{"compound": "rhombohedral MoS2", "system": "+1% biaxial strain in the (0001) plane", "method": "HSE06@PBE", "calculated band gap E_g [eV]": 1.21}
{"compound": "AlSb", "system": "sheet", "method": "HSE06@PBE", "calculated band gap E_g [eV]": 1.28}
{"compound": "w-BN", "space_group": "P63mc", "method": "HSEsol", "calculated band gap E_g [eV]": 6.44, "experimental value": "BN (h-BN, P63/mmc): band gap = 5.97 eV (approximate)"}
{"compound": "4H-SiC", "space_group": "P63mc", "method": "GLLB-SC", "calculated band gap E_g [eV]": 3.64, "experimental value": "band gap = 3.3 eV (4H, approximate)"}
{"compound": "anti-Ruddlesden-Popper Sr4Sb2O", "method": "PBE+D3", "calculated band gap E_g [eV]": 0.97}
{"compound": "Mg2LiGe", "space_group": "Fm-3m", "system": "on the lattice of LiAg2Ge", "method": "r²SCAN", "calculated band gap E_g [eV]": 0.00}
{"compound": "SiO2", "space_group": "I41/amd", "method": "PW91", "calculated band gap E_g [eV]": 6.16, "experimental value": "SiO2 (phase not stated): band gap = 9.0 eV (300 K)"}
{"compound": "TiSiO4", "space_group": "F-43m", "method": "GW (G₀W₀@PBE)", "calculated band gap E_g [eV]": 7.08}